Simulation summary

crystal, space group, case, method, remark, result
Ta2Co3Sn(10-10) slab, P6_3/mmc, 12.9-Å-thick slab, vdW-DF3-opt2, -, electron work function 4.68 eV
Ta2Re2W3, Cm, -, BEEF-vdW, doubtful: it includes the strain energy of another functional's geometry, excess enthalpy over a mechanical mixture of C2/m Ta2W5 and C2/m Ta2Re5 -47.09 meV/atom
HfSbS4, C2/m, "nanosheet, 1L nanosheet", LDA, -, density of states N(E) averaged over approximately EF ± 0.2 eV 0.321 states/eV per atom
Au2Ag3(001) slab, C2/m, 13.6-Å-thick slab, GGA-PBEsol, -, electron work function 4.38 eV
BeZnTe2, P3m1, "substitutional indium impurity at the zinc site (In_Zn), substituted fraction x = 1/9", TASK, -, computed largest spacing between adjacent energy levels near the Fermi level 1.873 eV; computed HOMO-LUMO gap 0.000 eV
GaTaO4, Pnc2, "neutral oxygen self-interstitial (O_i), 24-atom host supercell, chemical potentials taken from the elemental phases", r²SCAN, -, formation energy 1.85 eV
WAl5, P6_322, "substitutional lutetium impurity at the tungsten site (Lu_W), substituted fraction x = 1/8", HSE06, -, density of states N(E) averaged over approximately EF ± 0.4 eV 0.185 states/eV per atom
EuZnSbF, P4/nmm, "(100) surface, 8.5 Å film", HSE12, doubtful: this k-mesh is coarse for a metal, IP 3.53 eV
BaSrLi2Bi2Te6, Pm, -, r²SCAN, -, directional harmonic mean hole mass ⟨1/mh*⟩⁻¹ 0.709 m_e; excess enthalpy over a mechanical mixture of P21/m BaLiBiTe3 and P21/m SrLiBiTe3 2.766 meV/atom
Rh4CuNiAl6, C2/m, -, HSE06, -, excess enthalpy over a mechanical mixture of Cmmm Rh2CuAl3 and Cmmm Rh2NiAl3 1.477 meV/atom
Pt3PdS8, R-3m, "nanosheet, 2 layers thick", r²SCAN+D3(BJ), -, cleavage energy 0.40 J/m2
Zr2Ti3RuN6(010) slab, C2/m, 9.2-Å-thick slab, HSE06, doubtful: it includes the strain energy of another functional's geometry, γ_surf 2.55 J/m2
MnFeSi2(100) slab, P2_1, 13.3-Å-thick slab, GGA-PBEsol, -, net spin moment 0.43 μB/atom
Ti2Ru3RhAl2, Pmm2, "substitutional nickel impurity at the ruthenium site (Ni_Ru) (next to 2 Al, 2 Rh, 4 Ru and 6 Ti), substituted fraction x = 1/12", HSE06, -, density of states N(E) averaged over approximately EF ± 0.4 eV 0.188 states/eV per atom
PdNi2Al3(110) slab, P4/mmm, 8.2-Å-thick slab, HSE06, -, computed band gap 0.00 eV
LuCuO2, R-3m, "(11-20) surface, 5.1 Å film", r²SCAN, -, electron affinity χ 2.00 eV
HfPt2Au, -, "(110) thin film, approximately 12 Å thick, with Cu on the outermost Au sites", r²SCAN, -, electron work function 4.54 eV
CuPS, Pnma, "neutral sulfur self-interstitial (S_i), supercell of 24 atoms", r²SCAN, -, maximum host-atom displacement 1.013 Å
InAl2BAs4(11-20) slab, R3m, 9.8-Å-thick slab, HSE12, -, computed band gap 1.24 eV
Ni3Te2Se4(110) slab, C2/m, 7.2-Å-thick slab, LDA, doubtful: it includes the strain energy of another functional's geometry, γ_surf 0.92 J/m2
InS, -, nanosheet, PBE0@PBE, -, computed band gap 3.25 eV
Hf3Rh2NiGa3, P-62m, "(10-10) surface, 12.3 Å film", r²SCAN, -, electron work function 4.00 eV
Mg3Gd(110) slab, Fm-3m, 7.7-Å-thick slab, GGA-PBEsol, not the ground state; doubtful, density of states N(E) averaged over approximately EF ± 0.2 eV 1.310 states/eV per atom
RhPt(110) slab, I4_1/amd, 6.8-Å-thick slab, HSE12s, -, density of states N(E) averaged over approximately EF ± 0.2 eV 0.842 states/eV per atom